Simulation summary

Formula; Space group; Functional; CBM effective mass [m₀]
In4AlP3N2; Cm, No. 8; HSE06; 0.08
MgAl2Se4 spinel; -; PBEsol; 0.36